Calculated properties

When a Cl atom (bonded to 3 Co of the surface; one of 2 alike) of reacted BCl3 (split into BCl (on Co) and 2 × Cl (on Co)) on bare Co(0001) (coverage 1.19 per nm²) is calculated with r²SCAN+rVV10 (remark: other products may be lower), the shortest bond length Cl-Co (to the surface) is 2.32 Å, the longest bond length Cl-Co (to the surface) is 2.36 Å and the height above the adsorbate-free surface's top heavy atom is 1.9 Å.